Computed values

trigonal ScTi3Bi2P2 (space group P3m1, #156); DFT-LDA; bulk modulus B: 111 GPa
tetragonal YSc2Au3 (space group P4/mmm, #123); r2SCAN meta-GGA; ΔHf: -0.89 eV/atom
hexagonal SrAg2Sn3 (space group P6/mmm, #191); WC; density of electronic states g(E) within roughly 0.2 eV on either side of the Fermi level: 0.360 states/eV per atom
trigonal Ba3CaRu2S9 (space group P-3m1, #164); MACE-MPA-0 (machine-learned potential); ΔHf: -1.00 eV/atom